Simulation summary

| Formula | System | Method | Remark | Result |
|---|---|---|---|---|
| Si dangling bond back-bonded to three O atoms near the SiO2/Si(110) interface | 4.3 Å into the amorphous SiO2 from interface 2, total charge 0, reaction: Si-H + H′2 → Si-H′ + HH′ | r2SCAN+rVV10 + transition-state theory with a kT/h prefactor | one path at one site in one model; the same calculation in HSE06 missed its lab check | log₁₀ of the forward reaction rate (s⁻¹) including zero-point energy at 125 °C -17.8; log₁₀ of the forward reaction rate (s⁻¹) including zero-point energy at 400 °C -5.0; log10 of the reverse-reaction rate per second with zero-point vibrational energy correction, 125 °C -18.9; log10 of the reverse-reaction rate per second with zero-point vibrational energy correction, 400 °C -5.7 |
| a Ge dangling bond (backed by two Si and one Ge) near the interface of SiO2 on relaxed Si0.75Ge0.25(001) | 0.9 Å into the Si0.75Ge0.25 from interface 1, total charge 0, reaction: Ge-H → bare Ge + H in a nearby bond | HISS + transition-state theory with a kT/h prefactor | one path at one site in one model; more than one step, with one saddle converged; the same calculation in HSE06 missed its lab check | log₁₀ of the forward reaction rate (s⁻¹) including zero-point energy at 125 °C -18.0; log₁₀ of the forward reaction rate (s⁻¹) including zero-point energy at 400 °C -5.1 |
| three-N-backed Al dangling-bond trap near Si3N4 on polar-face Al0.25Ga0.75N | 0.7 Å into the Al0.25Ga0.75N from interface 1, the metal face, (0001), of Al0.25Ga0.75N against Si3N4, total charge 0, reaction: Al-H → bare Al + H on a nearby anion | HISS + transition-state theory with a kT/h prefactor | one path at one site in one model; not checked against measurements | log₁₀ of the forward reaction rate (s⁻¹) including zero-point energy at 125 °C -19.3; log₁₀ of the forward reaction rate (s⁻¹) including zero-point energy at 400 °C -5.9 |